Simulation summary

cleavage of hydrogen from surface-bound CH3NCCH2, with CH2CNCH2 and H both staying adsorbed, on CoSi2(111) terminated by silicon / RPBE//rev-vdW-DF2 (remark: not checked against measurements) / surface reaction energy ΔE, each adsorbate in its own cell: 1.20 eV